Calculated properties

Task: estimate the PET-OMAD-S (machine-learned potential) result for trigonal TiSi₂TaC₄ (space group #156).
Answer: lowest Γ-point phonon frequency excluding acoustic modes (imaginary reported as negative) 75.95 cm⁻¹